{"formula": "a Ga dangling bond (backed by three N) with added O near the interface of Al2SiO5 on GaN(0001)", "case": "0.8 Å into the GaN from interface 1, the Ga face, (0001), of GaN against Al2SiO5", "xc": "HISS", "remark": "one site in one model; the site was built around H, so may be tight; a lower structure may be missing; the passivant also bonds to other atoms; includes a wider rearrangement of the stack; not checked against measurements", "binding energy (positive if bound) relative to a free O atom (charge 0 before and after) [eV]": 4.75, "binding energy (positive if bound) relative to a free O atom (charge -1 before and after) [eV]": 7.76, "binding energy (positive if bound) relative to a free O atom (Fermi level at mid-gap of GaN) [eV]": 4.28, "binding energy (positive if bound) relative to a free O atom (Fermi level at the CBM of GaN) [eV]": 7.69}
{"formula": "Ge dangling bond (backed by two Ge and one O) with added O near the interface of GeO2 on Ge(001)", "case": "0.8 angstroms inside the germanium from interface 1", "xc": "HISS", "remark": "one site in one model; the site was built around H, so may be tight; a lower structure may be missing; the passivant also bonds to other atoms; includes a wider rearrangement of the stack; not checked against measurements", "binding energy (positive if bound) relative to a free O atom (charge +1 before and after) [eV]": 5.05, "binding energy (positive if bound) relative to a free O atom (charge 0 before and after) [eV]": 4.74, "binding energy (positive if bound) relative to a free O atom (Fermi level at the VBM of Ge) [eV]": 5.05}
{"formula": "silicon dangling bond (three carbon neighbors) with added oxygen near the interface between SiO2 and the polar faces of 4H-SiC (model 3)", "case": "depth 0.7 Å in the 4H-SiC, SiO2 on Si-face (0001), interface 1", "xc": "DFT-r2SCAN", "remark": "one site in one model; the site was built around H, so may be tight; a lower structure may be missing; not checked against measurements", "binding energy (positive if bound) relative to a free O atom (charge 0 before and after) [eV]": 5.02, "binding energy (positive if bound) relative to a free O atom (charge -1 before and after) [eV]": 7.09, "binding energy (positive if bound) relative to a free O atom (Fermi level at the VBM of 4H-SiC) [eV]": 3.95, "binding energy (positive if bound) relative to a free O atom (Fermi level at mid-gap of 4H-SiC) [eV]": 5.95, "binding energy (positive if bound) relative to a free O atom (Fermi level at the CBM of 4H-SiC) [eV]": 7.09}